Relaxed structures from a DFT study of Cu on Al's site at the Al core of the 30° Shockley partial in AlAs (F-43m)

They can include metastable forms and reference structures, such as a clean host or a free molecule. Learned potentials proposed many of the starting structures, and made any amorphous part.

The defect in the dipole's cell (Al287As288Cu, charge -1, net moment 1 μB), relaxed in r2SCAN:
576
Lattice="21.4726 -19.6914 0.9582 20.3661 19.6914 -0.876 0 0 16.0645" pbc="T T T"
As 12.511 9.414 -0.372
Al 14.845 10.232 -0.257
Al 28.773 10.237 -0.309
As 17.219 6.14 -0.202
As 24.19 6.131 -0.163
Al 19.543 6.951 -0.166
Al 26.501 6.952 -0.214
As 19.514 9.41 -0.185
As 26.467 9.407 -0.226
Al 21.835 10.225 -0.177
As 14.868 12.698 -0.241
Al 17.201 13.515 -0.164
Al 24.151 13.501 -0.174
As 21.949 2.855 -0.08
Al 17.288 3.683 -0.133
Al 24.259 3.673 -0.098
As 21.835 12.683 -0.148
As 17.259 15.976 -0.088
As 24.17 15.959 -0.101
Al 19.592 16.808 -0.054
Al 15.24 0.411 0.034
Al 22.084 0.399 0.043
As 12.993 -0.464 0.101
Al 26.895 -2.872 0.241
Al 13.018 -2.927 0.272
As 29.335 -6.961 0.393
As 31.677 -3.612 0.389
Al 10.749 -6.308 0.463
Al 31.663 -6.09 0.485
As 10.78 -3.898 0.468
As 8.404 -7.014 0.597
Al 6.107 -2.9 0.718
Al 34.027 -2.812 0.803
As 6.148 -0.429 0.876
As 41.224 -0.418 1.043
Al 3.906 0.44 0.96
Al 38.919 0.413 1.078
As 34.181 -0.361 1.155
As 4.234 2.886 1.206
Al 6.6 3.677 1.283
As 6.652 6.142 1.379
Al 34.53 3.742 1.451
As 34.581 6.193 1.505
As 32.219 3.026 1.632
Al 8.999 6.93 1.555
Al 11.344 10.261 1.614
As 11.442 2.816 1.661
As 13.707 6.136 1.711
Al 29.951 7.019 1.671
As 29.937 9.461 1.687
As 9.598 -0.618 1.765
Al 13.765 3.674 1.785
Al 27.727 3.682 1.847
As 27.662 6.144 1.789
Al 23.029 6.949 1.844
Al 16.038 6.953 1.792
As 16.021 9.415 1.763
As 22.996 9.406 1.828
Al 18.349 10.231 1.819
Al 25.311 10.223 1.791
As 18.361 12.692 1.845
As 25.302 12.678 1.818
As 18.466 2.862 1.898
As 25.422 2.858 1.919
Al 20.782 3.677 1.917
As 20.712 6.134 1.851
Al 20.685 13.512 1.868
As 20.732 15.972 1.944
Al 23.053 16.806 1.931
As 30.056 -0.435 1.973
Al 11.794 0.396 2.032
Al 25.548 0.401 2.05
As 16.332 -0.416 2.087
As 23.247 -0.424 2.069
Al 18.628 0.409 2.056
As 18.741 -16.817 2.185
Al 21.059 -15.988 2.158
As 21.136 -13.527 2.242
As 21.078 -3.693 2.19
Al 16.446 -2.873 2.206
Al 23.393 -2.879 2.198
Al 16.521 -12.691 2.299
Al 23.461 -12.709 2.255
As 16.529 -10.235 2.33
As 23.487 -10.247 2.285
Al 18.842 -9.422 2.284
Al 25.815 -9.435 2.332
As 18.821 -6.965 2.27
As 25.807 -6.975 2.305
Al 14.187 -6.168 2.343
Al 21.136 -6.15 2.255
As 14.152 -3.712 2.295
As 28.091 -3.696 2.288
Al 30.413 -2.836 2.324
Al 32.195 0.668 2.28
Al 28.135 -6.154 2.376
Al 9.574 -3.02 2.4
As 30.494 -10.282 2.472
Al 11.898 -9.457 2.46
As 11.891 -7.016 2.486
As 32.836 -6.952 2.521
Al 7.247 -6.201 2.62
Al 35.178 -6.157 2.717
As 7.257 -3.752 2.678
As 35.231 -3.694 2.79
Al 7.5 0.4 2.771
Al 37.585 -2.884 2.889
As 2.808 -0.421 2.96
Al 0.523 0.421 3.004
As 37.802 -0.429 3.085
Al 35.502 0.379 3.144
As 7.823 2.818 3.275
As 35.658 2.857 3.421
Al 33.432 7 3.534
Al 10.196 3.59 3.609
As 10.181 6.076 3.589
As 12.513 9.415 3.644
Al 31.146 3.824 3.683
As 31.104 6.258 3.673
Al 12.511 6.938 3.697
Al 28.78 10.253 3.71
As 14.954 2.859 3.832
As 17.216 6.136 3.815
Al 26.505 6.96 3.799
As 19.516 9.412 3.829
As 26.472 9.417 3.791
Al 14.847 10.232 3.76
Al 21.838 10.23 3.838
As 14.869 12.698 3.777
Al 24.164 13.515 3.841
As 21.954 2.859 3.938
As 28.891 2.86 3.852
Al 17.28 3.677 3.886
Al 24.263 3.678 3.918
As 24.194 6.136 3.854
Al 19.54 6.952 3.85
As 21.845 12.691 3.866
Al 17.202 13.511 3.857
As 17.258 15.971 3.939
As 24.213 15.977 3.909
Al 29.002 0.385 4.023
Al 19.591 16.804 3.967
As 12.809 -0.432 4.131
As 19.799 -0.417 4.073
As 26.699 -0.423 4.087
Al 15.118 0.407 4.059
Al 22.098 0.403 4.067
As 22.213 -16.81 4.157
Al 17.593 -15.992 4.21
Al 24.548 -15.984 4.177
As 17.608 -3.693 4.218
As 24.575 -3.698 4.227
Al 19.913 -2.872 4.189
As 17.666 -13.527 4.291
As 24.624 -13.523 4.264
Al 19.981 -12.705 4.258
Al 26.961 -12.714 4.336
As 20 -10.243 4.29
Al 15.374 -9.424 4.349
Al 22.32 -9.427 4.289
As 15.353 -6.971 4.343
As 22.306 -6.967 4.272
Al 24.63 -6.155 4.299
Al 17.66 -6.149 4.279
Al 12.964 -2.888 4.284
Al 26.898 -2.872 4.264
As 13.068 -10.25 4.443
As 26.994 -10.247 4.352
As 29.344 -6.952 4.406
As 31.703 -3.592 4.397
Al 29.331 -9.43 4.457
Al 10.704 -6.164 4.477
Al 31.673 -6.083 4.496
As 10.668 -3.697 4.477
As 8.399 -6.99 4.617
Al 6.17 -2.886 4.73
Al 34.084 -2.857 4.806
As 6.378 -0.422 4.825
Al 4.061 0.414 4.931
Al 32.286 0.67 4.881
As 41.217 -0.423 5.079
Al 38.928 0.416 5.125
As 34.43 -0.444 5.201
As 4.259 2.872 5.21
Al 6.619 3.662 5.284
As 6.663 6.133 5.381
Al 34.573 3.763 5.455
As 34.597 6.208 5.522
Al 9.005 6.927 5.567
Al 11.345 10.262 5.629
As 11.416 2.807 5.689
As 32.29 2.998 5.666
As 13.702 6.127 5.73
Al 29.955 7.016 5.699
As 29.939 9.459 5.707
Al 13.746 3.661 5.809
Al 27.726 3.687 5.845
As 27.664 6.147 5.803
Al 16.033 6.948 5.808
As 16.021 9.41 5.778
As 22.993 9.408 5.844
Al 18.35 10.228 5.835
Al 25.308 10.224 5.806
As 25.298 12.678 5.838
As 18.464 2.863 5.914
As 25.425 2.859 5.935
Al 20.78 3.678 5.932
As 20.71 6.136 5.866
Al 23.027 6.951 5.858
As 18.367 12.689 5.862
Al 20.691 13.512 5.882
Al 23.07 16.811 5.937
As 30.306 -0.356 6.03
As 20.747 15.973 5.956
As 16.321 -0.416 6.065
As 23.258 -0.42 6.097
Al 11.646 0.383 6.149
Al 18.617 0.409 6.053
Al 25.562 0.403 6.083
As 18.745 -16.813 6.203
Al 21.065 -15.984 6.175
As 21.082 -3.689 6.211
Al 16.429 -2.872 6.211
Al 23.399 -2.875 6.218
As 21.139 -13.522 6.258
Al 16.536 -12.681 6.315
Al 23.463 -12.7 6.272
As 23.493 -10.238 6.3
Al 18.847 -9.416 6.303
Al 25.822 -9.425 6.349
As 18.823 -6.959 6.291
As 25.822 -6.961 6.32
Al 14.18 -6.159 6.349
Al 21.139 -6.146 6.274
As 14.132 -3.704 6.288
As 28.127 -3.67 6.3
Al 30.455 -2.798 6.336
As 16.534 -10.227 6.35
Al 28.153 -6.136 6.39
As 30.496 -10.283 6.487
Al 11.894 -9.444 6.452
As 11.879 -7 6.453
As 32.836 -6.948 6.537
Al 7.24 -6.193 6.646
Al 9.551 -2.964 6.574
Al 35.183 -6.171 6.742
As 7.244 -3.752 6.723
As 35.237 -3.708 6.824
Al 37.588 -2.885 6.918
As 9.588 -0.585 6.942
As 2.868 -0.414 6.923
Al 7.424 0.413 6.942
Al 0.575 0.42 6.994
As 37.804 -0.426 7.139
Al 35.53 0.45 7.196
As 7.786 2.847 7.309
As 35.68 2.9 7.445
Al 33.435 7.011 7.549
Al 10.171 3.588 7.631
As 10.175 6.076 7.609
Al 31.136 3.761 7.68
As 31.122 6.209 7.686
Al 12.505 6.937 7.713
As 12.512 9.415 7.66
Al 28.77 10.25 7.724
As 14.962 2.857 7.847
As 17.216 6.142 7.832
Al 26.499 6.954 7.815
As 19.514 9.412 7.848
As 26.466 9.41 7.805
Al 14.849 10.224 7.777
As 14.876 12.687 7.797
As 28.872 2.887 7.871
Al 17.279 3.684 7.901
Al 24.258 3.677 7.932
As 24.188 6.134 7.869
Al 19.54 6.954 7.867
Al 21.835 10.23 7.855
As 21.838 12.689 7.885
Al 17.208 13.508 7.873
Al 24.155 13.512 7.858
As 24.188 15.97 7.931
Al 29.083 0.444 8.006
As 21.949 2.857 7.953
As 17.274 15.969 7.956
Al 19.609 16.805 7.983
As 12.93 -0.438 8.128
As 19.77 -0.413 8.089
As 26.78 -0.412 8.092
Al 15.188 0.405 8.074
Al 22.079 0.401 8.082
As 22.227 -16.809 8.168
Al 17.625 -15.98 8.236
Al 24.562 -15.987 8.182
As 17.59 -3.685 8.232
As 24.596 -3.686 8.241
Al 19.9 -2.869 8.203
As 17.676 -13.518 8.31
As 24.63 -13.525 8.273
Al 19.991 -12.699 8.276
Al 26.969 -12.723 8.343
As 20.008 -10.238 8.306
Al 22.328 -9.421 8.306
As 22.316 -6.961 8.286
Al 17.649 -6.143 8.295
Al 24.641 -6.147 8.314
Al 12.978 -2.895 8.304
Al 26.924 -2.867 8.279
As 26.997 -10.252 8.365
Al 15.365 -9.416 8.365
As 15.338 -6.961 8.358
As 29.341 -6.954 8.424
As 31.688 -3.603 8.421
As 13.052 -10.229 8.456
Al 29.331 -9.434 8.472
Al 10.737 -6.253 8.499
Al 31.671 -6.095 8.517
As 10.736 -3.843 8.507
As 8.402 -7.001 8.63
Al 6.13 -2.872 8.753
Al 34.056 -2.883 8.827
As 6.208 -0.407 8.911
Al 3.953 0.43 8.984
As 41.279 -0.423 9.086
Al 38.988 0.418 9.141
As 34.338 -0.425 9.164
As 4.237 2.883 9.236
Al 6.601 3.673 9.309
As 6.654 6.14 9.407
Al 34.602 3.764 9.497
As 34.593 6.208 9.538
Al 9.001 6.925 9.585
Al 11.344 10.259 9.646
As 11.43 2.81 9.698
As 32.277 3.046 9.721
As 13.704 6.133 9.744
Al 29.954 7.014 9.701
As 29.938 9.458 9.712
Al 32.311 0.661 9.82
Al 13.749 3.668 9.818
As 27.662 6.15 9.817
Al 16.034 6.951 9.826
As 16.02 9.413 9.8
Al 25.307 10.224 9.821
As 18.458 2.862 9.93
As 25.421 2.858 9.945
Al 20.775 3.677 9.947
Al 27.717 3.691 9.889
As 20.707 6.134 9.882
Al 23.024 6.95 9.876
As 22.992 9.407 9.859
Al 18.348 10.229 9.853
As 18.363 12.69 9.884
As 25.298 12.677 9.85
Al 20.688 13.512 9.903
As 9.534 -0.595 10.034
As 20.74 15.972 9.985
Al 23.064 16.808 9.964
As 16.302 -0.413 10.125
As 23.276 -0.419 10.091
As 30.19 -0.403 10.117
Al 11.712 0.378 10.095
Al 18.603 0.408 10.088
Al 25.586 0.403 10.083
As 18.763 -16.811 10.227
Al 21.079 -15.984 10.193
As 21.085 -3.688 10.217
Al 16.426 -2.869 10.239
Al 23.403 -2.874 10.229
As 21.147 -13.523 10.274
Al 16.537 -12.682 10.334
Al 23.471 -12.705 10.286
As 23.495 -10.242 10.316
Al 18.847 -9.416 10.316
As 18.825 -6.959 10.298
As 25.82 -6.964 10.336
Al 21.141 -6.145 10.285
As 14.127 -3.696 10.324
As 28.122 -3.675 10.326
As 16.534 -10.229 10.359
Al 25.824 -9.428 10.362
Al 14.175 -6.152 10.376
Al 28.15 -6.142 10.412
Al 30.465 -2.857 10.399
As 30.494 -10.285 10.505
Al 11.893 -9.439 10.491
As 11.877 -6.995 10.519
Al 9.553 -2.959 10.483
As 32.834 -6.953 10.558
Al 7.24 -6.195 10.653
As 7.25 -3.753 10.719
Al 35.18 -6.17 10.752
As 35.233 -3.713 10.834
Al 37.584 -2.889 10.925
Al 7.513 0.4 10.89
As 2.843 -0.419 10.998
As 37.811 -0.43 11.111
Al 0.552 0.417 11.053
Al 35.531 0.419 11.231
As 7.799 2.836 11.32
As 35.677 2.886 11.481
Al 10.174 3.582 11.635
As 10.178 6.071 11.626
Al 33.434 7.002 11.573
As 31.108 6.246 11.693
Al 12.506 6.934 11.729
As 12.51 9.412 11.678
Al 28.779 10.25 11.737
Al 31.117 3.811 11.787
As 17.212 6.133 11.849
Al 26.502 6.962 11.831
As 26.471 9.417 11.819
Al 14.843 10.233 11.796
As 14.863 12.7 11.819
As 14.945 2.852 11.865
As 28.864 2.876 11.892
Al 17.272 3.673 11.92
Al 24.257 3.678 11.946
As 24.192 6.136 11.882
Al 19.537 6.949 11.884
As 19.514 9.408 11.864
Al 21.836 10.227 11.871
As 21.843 12.688 11.901
Al 17.197 13.513 11.892
Al 24.162 13.511 11.874
As 24.208 15.973 11.95
As 21.95 2.858 11.963
As 17.249 15.974 11.979
Al 19.583 16.804 12.001
As 19.798 -0.418 12.089
As 26.744 -0.414 12.111
Al 15.095 0.401 12.113
Al 22.097 0.402 12.08
As 22.22 -16.811 12.197
Al 24.553 -15.987 12.208
As 17.607 -3.694 12.241
Al 19.913 -2.873 12.214
As 12.776 -0.429 12.207
Al 29.054 0.425 12.165
Al 17.613 -15.983 12.255
As 17.675 -13.519 12.327
As 24.626 -13.525 12.297
Al 19.989 -12.701 12.29
As 20.005 -10.239 12.32
Al 22.325 -9.424 12.32
As 22.31 -6.964 12.301
Al 24.635 -6.152 12.33
Al 17.661 -6.149 12.308
As 24.585 -3.692 12.255
Al 12.955 -2.881 12.331
Al 26.91 -2.867 12.306
Al 26.961 -12.715 12.363
As 26.992 -10.249 12.383
Al 15.374 -9.422 12.379
As 15.353 -6.97 12.366
As 29.338 -6.959 12.443
As 13.068 -10.249 12.465
Al 29.328 -9.434 12.489
Al 10.7 -6.159 12.528
Al 31.666 -6.092 12.537
As 10.657 -3.691 12.547
As 31.696 -3.614 12.462
As 8.397 -6.994 12.645
Al 6.164 -2.896 12.765
Al 34.066 -2.821 12.828
As 6.362 -0.43 12.909
Al 4.053 0.415 12.997
As 34.234 -0.4 13.088
As 41.199 -0.422 13.112
Al 38.898 0.409 13.175
As 4.253 2.875 13.25
Al 6.606 3.68 13.315
As 6.657 6.144 13.419
Al 34.517 3.776 13.507
Cu 32.242 0.671 13.557
As 34.598 6.221 13.557
Al 9.002 6.93 13.597
As 11.392 2.782 13.732
As 32.264 2.979 13.699
Al 29.955 7.014 13.727
As 29.938 9.457 13.73
Al 11.344 10.261 13.662
Al 13.736 3.645 13.841
As 13.693 6.115 13.763
As 27.659 6.154 13.832
Al 16.027 6.941 13.841
As 16.016 9.405 13.813
Al 25.308 10.217 13.839
As 18.467 2.861 13.943
Al 27.705 3.696 13.895
As 20.711 6.133 13.898
Al 23.028 6.947 13.891
As 22.993 9.403 13.876
Al 18.345 10.225 13.868
As 18.361 12.686 13.895
As 25.295 12.671 13.87
Al 20.686 13.509 13.915
As 25.409 2.856 13.96
Al 20.782 3.676 13.962
As 20.736 15.969 13.99
Al 23.056 16.808 13.97
As 16.343 -0.423 14.09
As 23.242 -0.425 14.108
As 30.262 -0.389 14.128
Al 18.634 0.407 14.078
Al 25.542 0.397 14.09
As 18.743 -16.82 14.247
Al 21.061 -15.988 14.213
As 21.08 -3.692 14.237
Al 16.443 -2.878 14.242
Al 23.395 -2.878 14.244
As 21.136 -13.526 14.292
Al 16.534 -12.676 14.35
Al 23.459 -12.705 14.304
As 23.486 -10.245 14.332
Al 18.848 -9.415 14.334
As 18.824 -6.96 14.319
Al 21.139 -6.148 14.303
As 14.148 -3.717 14.312
As 28.103 -3.698 14.34
Al 11.653 0.373 14.271
As 16.536 -10.223 14.379
Al 25.815 -9.435 14.381
As 25.808 -6.975 14.353
Al 14.188 -6.171 14.379
Al 28.136 -6.152 14.427
Al 30.417 -2.798 14.39
As 30.494 -10.283 14.52
Al 11.898 -9.461 14.482
As 11.891 -7.021 14.48
As 32.832 -6.953 14.574
Al 7.239 -6.215 14.676
Al 9.543 -3.017 14.658
Al 35.167 -6.143 14.776
As 7.232 -3.771 14.76
As 35.205 -3.678 14.861
Al 37.554 -2.866 14.946
As 2.836 -0.416 14.967
Al 0.545 0.419 15.031
Al 7.356 0.431 15.012
As 37.677 -0.403 15.151
Al 35.337 0.435 15.169
As 9.537 -0.61 15.28
As 7.776 2.855 15.343
As 35.639 2.884 15.474
As 10.171 6.082 15.642
Al 33.422 7.004 15.583
Al 10.165 3.599 15.666
Al 31.118 3.775 15.676
As 31.104 6.226 15.72
Al 12.505 6.937 15.745
As 14.969 2.856 15.877
As 28.852 2.875 15.891
Al 28.977 0.411 15.998
As 19.779 -0.417 16.116
As 26.684 -0.424 16.115
As 22.22 -16.812 16.206
Al 24.553 -15.986 16.218
Al 19.907 -2.872 16.233
Al 17.581 -15.993 16.265
As 17.664 -13.528 16.342
As 24.624 -13.525 16.308
Al 19.978 -12.707 16.308
As 20 -10.245 16.338
Al 22.32 -9.429 16.338
As 22.305 -6.97 16.319
Al 24.628 -6.157 16.346
Al 17.655 -6.149 16.327
As 17.599 -3.692 16.262
As 24.573 -3.7 16.273
Al 26.962 -12.721 16.38
As 26.991 -10.254 16.4
Al 15.366 -9.423 16.397
As 15.345 -6.969 16.388
As 13.054 -10.237 16.489
Al 29.326 -9.435 16.505
